Computed values

Ni2Si [Pnma], H migration by the interstitial mechanism, at the highest saddle for diffusion in three dimensions, H next to 3 Ni and 1 Si by r²SCAN -> net Bader charge of hydrogen -0.40 e, H Bader volume 3.1 Å³
single In adatom on clean InP(110) by GGA-PBEsol (remark: the same calculation in r2SCAN+rVV10 missed its lab check on barriers) -> hopping diffusion barrier E$_{hop}$ along the lowest-barrier direction 0.248 eV, adatom migration barrier for hopping in the second most favorable direction 0.566 eV
cubic Laves phase LaAl$_2$ [Fd$\bar{3}$m] by LAK (remark: not checked against measurements) -> Fermi surface area (both spin channels included) 18.2 Å⁻², average carrier speed at the Fermi level 4.86 ×10⁵ m/s, electronic density of states at the Fermi energy, N(E$_F$) 0.604 states/(eV atom)
As substituting for Si at the coincidence interface of C54 TiSi2(001) with Ti-terminated TiN(111), one solute atom in 1.38 nm², cells matched 7:19 at the surfaces, in-plane twist 4.2°, TiN strains -3.1% and -3.6%, abc setting ordered shortest to longest by GGA-PBEsol (remark: not checked against measurements; an idealized interface, with no sites tried inside the TiN; the host has moments that may be an artifact; the interface was relaxed in a higher electronic state) -> ΔE$_{seg}$ for the lowest-energy segregation site, bulk TiSi$_2$ substitutional reference (negative = attractive) -0.38 eV
substitutional Y_Zr defect at the (010) 180° domain wall of Pca2_1 ZrO$_2$, tetragonal mode preserved across the wall, polar layers in registry, charge state -1, defect at (0, 0, 0) in the nonpolar parent cell, one defect per 54 Å² of wall, wall motion with O remaining inside its cation tetrahedron by PBEsol on r2SCAN+rVV10 geometries (remark: not checked against measurements) -> E$_b$ of the pristine domain wall (same wall area) 0.098 eV
gas-phase reaction MoCl5 + Si(OH)(NH2)3 → Mo(OSi(NH2)3)Cl4 + HCl, second reactant: a molecular model of a silanol on nitride; surface modeled: silicon nitride by transition-state theory with Eckart tunneling on r2SCAN-D4//ωB97X-D3(BJ) (remark: not checked against measurements; overstated, as the saddle lies below the reactants) -> log10 of the high-pressure-limit rate constant (cm³ molecule⁻¹ s⁻¹) at 100 °C -12.5, log10 of the high-pressure-limit rate constant (cm³ molecule⁻¹ s⁻¹) at 200 °C -13.2, log10 of the high-pressure-limit rate constant (cm³ molecule⁻¹ s⁻¹) at 300 °C -13.6, log10 of the high-pressure-limit rate constant (cm³ molecule⁻¹ s⁻¹) at 400 °C -13.9
reaction Ru(dmbd)(CO)3* → Ru(CH3C(CH)C(CH2)CH3)(CO)3* + H* on Ru(0001) precovered with 5.0 O per nm², 1.59 nm² cell, dmbd: 2,3-dimethylbutadiene by rev-vdW-DF2 (remark: this method missed its lab check on clean surfaces' barriers) -> forward barrier E$_a$,fwd, referenced to the adsorbed reactant 0.97 eV, transition-state energy referenced to the vapor-phase reactant -2.05 eV
c-elemental silicon, sodium-platinum pair ($\mathrm{Na_{i}}$–$\mathrm{Pt_{Si}}$), overall spin moment 1 μB when the defect charge is 0, 0 μB when it is -1 by HISS (remark: the spin is unsure; such values missed their lab check) -> vertical emission energy for recombination of a conduction band electron with the defect in charge state 0 0.20 eV, vertical photoionization energy for electron emission from charge state -1 0.51 eV, vertical emission energy for radiative hole capture at charge state -1 0.92 eV, E$_{opt}$ (vertical), hole photoionization to the valence band from charge 0 1.22 eV
pristine NiAl (110) facet, surface Al atom (bonded to 6 Ni and 2 Al, and to O of the adsorbate; 0.2 Å above the adsorbate-free surface's top heavy atom) beside intact adsorbed MeOH, adsorbate coverage of 1.08 per nm² by PBEsol ΔSCF on r2SCAN+rVV10 geometries (remark: its lab check passed, but had no case like this) -> Al 2p3/2 BE shift from the substrate signal 0.40 eV
gas-phase reaction Ir(acnac)3 → Ir(acnac)2 + acnac, acnac: 4-methylamino-3-penten-2-onato by a collision-limit estimate on ωB97M(2)//PBE0-D3(BJ) (remark: not checked against measurements) -> maximum possible log10 k∞ at 200 °C, k∞ in s⁻¹ -15.4, maximum possible log10 k∞ at 300 °C, k∞ in s⁻¹ -8.9, maximum possible log10 k∞ at 400 °C, k∞ in s⁻¹ -4.4
borophosphosilicate glass (Si$_{28}$B$_6$P$_4$O$_{75}$, B:P:Si = 3:2:14), reaction Si-O + HF → Si-F + H-O of one molecule with one Si-O bond, one bond selected for low E$_{TS}$, r = 1.6 Å, CN(attacked Si) = 4 O, CN(leaving O) = 2 Si, θ(Si–O–Si) = 138° by r2SCAN+rVV10 (remark: this method missed its lab check on reaction energies; the glass is a bond-switching model) -> ΔG$_{rxn}$ (25 °C, each gas at 1 bar) 0.17 eV, ΔG$_{rxn}$ (400 °C, each gas at 1 bar) 0.74 eV, ΔG$_{rxn}$ (900 °C, each gas at 1 bar) 1.49 eV
pristine W(110), reaction HfCp(NMe2)3 → Hf(C5H5)(NMe2)2* + NMe2* (HfCp(NMe2)3 = (cyclopentadienyl)tris(dimethylamido)hafnium) at a full inhibitor layer of methanesulfonic acid (bound by MeSO3H → CH3SO3* + ½ H2; 6.1 per nm²), less one molecule per cell,, simulation cell cross-section 1.48 nm² by r2SCAN+rVV10 (remark: not checked against measurements; a lower path may exist; from a constrained structure, not a true saddle; the inhibitors move aside, over an unknown barrier) -> transition-state level, with the zero of energy at the separated reactants 5.24 eV, transition-state energy relative to the adsorbed state 6.10 eV, TS energy on the inhibited surface relative to that on the uninhibited surface, each at its best site 8.20 eV
monoclinic HfO2 [P21/c], Cr on Hf's site, charge 0, spin 1, about C1 symmetry, nucleus: Cr with 6 O at 1.80 to 2.28 Å, part of the defect and with the most spin by HSE (remark: not checked against measurements) -> ⁵³Cr quadrupole coupling constant 23.8 MHz, quadrupole asymmetry parameter 0.60
amorphous InGaZnO4, O atom (bonded to 1 Ga and 3 Zn; 2.26 Å from the defect) at an O vacancy holding two H (charge +2; as one H on metal and a hydroxyl; the missing O was bonded to 3 In and 1 Zn; nearest metals In at 2.0 Å, In at 2.3 Å, In at 2.4 Å, Zn at 2.4 Å and Zn at 3.0 Å) by HSE06 on r2SCAN geometries (remark: such values missed their lab check; a learned potential made the glass) -> ¹⁷O quadrupolar coupling constant C_Q -2.73 MHz
Ga_Hf point defect close to the interface of amorphous HfO$_2$ on amorphous InGaZn$_4$O$_7$, distance to interface 1 = 0.7 Å, in a-HfO$_2$, O coordination number 5 by r²SCAN (remark: one site in one model; the same calculation in HSE06 missed its lab check) -> effective U for charge state 0 -0.05 eV
Ca-doped polar orthorhombic Hf$_{0.5}$Zr$_{0.5}$O$_2$ (Pca2₁) with Ca on 3.12% of cation sites and charge-compensating vacancies on 1.56% of O sites, Zr$_{16}$Hf$_{15}$CaO$_{63}$ SQS (one configuration), (001) film strained biaxially by 0%, collective polarization reversal with role reversal of polar and spacer layers by HSE06 on r2SCAN+rVV10 geometries -> computed bandgap energy (at the transition state) 5.46 eV